According to DFT (r2SCAN), La₂AlSi₂ (lanthanum aluminum silicide) (#127) has an unscreened plasma energy of the conduction electrons of 3.15 eV, a minimum Drude plasma frequency over polarization directions of 2.98 eV, a lowest plasmon energy ħω_pl of 13.87 eV, a solar absorptivity of the opaque material of 45 %, a luminous transmittance of a 10 nm thick film of 17 % and a width of the hyperbolic frequency range of 0.00 eV.
At the DFT (r2SCAN) level, CuAgAu₆ intermetallic (#123) shows an unscreened plasma energy of the conduction electrons of 7.73 eV, a minimum Drude plasma frequency over polarization directions of 7.46 eV, a LSPR quality factor −ε′/ε″ (λ = 633 nm) of 3.1, a solar absorptivity of the opaque material of 20 %, a luminous transmittance of a 10 nm thick film of 53 % and a width of the hyperbolic frequency range of 0.00 eV.